Calculated properties

Formula, Symmetry, Theory, Result, observed
CaPd₃P, P4/nmm, DFT-r2SCAN, density 7.36 g/cm³; energy above competing phases -15 meV/atom; cohesive energy 4.41 eV/atom; states at Fermi level 0.44 per eV per atom, -
Sr3Co2O6, R-3c, DFT-r2SCAN, density 5.72 g/cm³; energy above competing phases 1 meV/atom; cohesive energy 5.19 eV/atom, -
RhGa₁₅Bi₈P₈, C2, r2SCAN+rVV10, density 6.44 g/cm³; energy above competing phases 147 meV/atom; cohesive energy 3.30 eV/atom, -
BiGeTe3, R-3, r2SCAN+rVV10, density 6.48 g/cm³; energy above competing phases -30 meV/atom; cohesive energy 2.99 eV/atom, -
Mg₄ZnSe₅, P3m1, r2SCAN+rVV10, density 3.66 g/cm³; energy above competing phases 27 meV/atom; cohesive energy 3.56 eV/atom, -
B2 YIn, Pm-3m, r2SCAN+rVV10, density 6.49 g/cm³; energy above competing phases 8 meV/atom; cohesive energy 4.11 eV/atom; states at Fermi level 0.45 per eV per atom, -
TaMnIr2, P4/mmm, DFT-r2SCAN, density 17.40 g/cm³; energy above competing phases -10 meV/atom; cohesive energy 6.93 eV/atom; states at Fermi level 0.53 per eV per atom, -
monoclinic Dy₂O₃, C2/m, DFT-r2SCAN, density 9.04 g/cm³; energy above competing phases 29 meV/atom, Dy2O3 (Ia-3): density 8300 kg/m³
anti-Ruddlesden-Popper Sr4P2O, I4/mmm, DFT-r2SCAN, density 3.85 g/cm³; energy above competing phases -30 meV/atom; cohesive energy 4.18 eV/atom, -
Bi31CoO32Se16, P4mm, DFT-r2SCAN, density 9.29 g/cm³; energy above competing phases 22 meV/atom; cohesive energy 3.61 eV/atom; states at Fermi level 0.20 per eV per atom, -
trirutile V₂WO₆, -, DFT-r2SCAN, density 6.69 g/cm³; energy above competing phases -20 meV/atom; cohesive energy 6.36 eV/atom, "density 6.64 g/cm³ (trirutile, powder, X-ray density)"
LuAsSe, Pnma, DFT-r2SCAN, density 8.58 g/cm³; energy above competing phases 10 meV/atom; cohesive energy 4.77 eV/atom; states at Fermi level 0.01 per eV per atom, -